DFT results

crystal	system	functional	remark	⁴⁷Ti quadrupolar coupling constant [MHz]
rutile (titania)	Mo dopant on a Ti site, charge +1, spin 1/2, about Cs symmetry, nucleus: Ti with 6 O at 1.94 to 2.01 Å, 3.6 Å from the atom with the most spin, mean of 2 alike	DD-PBE0 on HSE06 geometries	not checked against measurements; its structure isn't quite that of the measured centre	-17.9